Simulation summary

[r2SCAN] tetragonal lanthanum manganese iron germanide (LaMnFeGe2) [I-4m2]: maximum magnetic moment on an individual atom = 3.55 μB, net magnetization = 0.00 T, Fermi-level spin polarization magnitude = 0.00 %, min(E_non-FM) − EFM = -60 meV per magnetic atom